First-principles data

Compound; Case; Theory; Calculated electronic band gap [eV]
CdI2; isolated sheet; rSCAN; 2.9